Computed values

At the r2SCAN level, a Cu dopant on a B site in c-BN (remark: the spin is unsure) shows a local magnetic moment on the Cu atom in charge state -1, within its PAW sphere of 0.49 Bohr magnetons.